First-principles data

Q: What does r2SCAN on HSE06 geometries give for the Y_Al-C_O associate in sapphire (Al2O3) (charge +3, spin 1/2, about C1 symmetry)?
A: The net spin on all the Al atoms is 0.07 electrons, the net spin on all the C atoms is 0.62 electrons, the net spin on all the O atoms is 0.28 electrons and the net spin on all the Y atoms is 0.04 electrons.